InZnRbBr4 (space group P21/m) by r2SCAN+rVV10 -> mean Bader charge (Rb) 0.85 e, mean Bader charge (Zn) 0.99 e, mean Bader charge (In) 0.77 e, mean Bader charge (Br) -0.65 e
C6N3S2F4 (space group C2/c) by r2SCAN+rVV10 -> mean Bader charge (C) 0.85 e, mean Bader charge (N) -1.32 e, mean Bader charge (S) 0.76 e, mean Bader charge (F) -0.67 e
Ga4Pd7Y3 (space group C2/m) by DFT-r2SCAN -> mean Bader charge (Y) 1.76 e, mean Bader charge (Pd) -0.80 e, mean Bader charge (Ga) 0.08 e
ordered Hf0.5Zr0.5O2 (space group I41md) by DFT-r2SCAN -> mean Bader charge (Hf) 2.74 e, mean Bader charge (Zr) 2.70 e, mean Bader charge (O) -1.36 e
InCu2La2 (space group Pbam) by DFT-r2SCAN -> mean Bader charge (La) 1.32 e, mean Bader charge (Cu) -0.86 e, mean Bader charge (In) -0.93 e
CrAgNaCl6 (space group C2) by r2SCAN+U -> mean Bader charge (Na) 0.90 e, mean Bader charge (Ag) 0.86 e, mean Bader charge (Cr) 1.68 e, mean Bader charge (Cl) -0.57 e
C21H30AuF6Sb (space group R3) by r2SCAN+rVV10 -> mean Bader charge (Au) 0.36 e, mean Bader charge (C) -0.02 e, mean Bader charge (Sb) 3.39 e, mean Bader charge (H) 0.04 e, mean Bader charge (F) -0.73 e
CdCsH (space group Cmcm) by r2SCAN+rVV10 -> mean Bader charge (Cs) 0.70 e, mean Bader charge (Cd) -0.12 e, mean Bader charge (H) -0.58 e